When interstitial H (charge 0; as H on metal; nearest metals Zn at 1.7 Å, Zn at 1.8 Å, Ga at 2.9 Å, Zn at 3.4 Å and Zn at 3.5 Å) in InGaZnO4 (amorphous, quench rate = 3 K/ps) is calculated with r2SCAN meta-GGA (remark: not checked against measurements; a learned potential made the glass; this form is never the stable one in HSE06), the standard deviation of the whole ESR pattern from In, Ga and H hyperfine splittings is 17.6 mT, the standard deviation of the whole ESR pattern from In, Ga and H hyperfine splittings (without the nucleus that adds most) is 12.9 mT and the participation ratio of the spin (as a share of a cell of about 170 atoms) is 0.045.